DFT results

We ran rev-vdW-DF2 on an adlayer of SiH on Ir(100) (1.19 nm² cell) (remark: a forced packing, past saturation) and found that its average formation energy per adsorbate at a coverage of 14.3 nm⁻², relative to gas-phase SiH4 and H2 is -1.63 eV.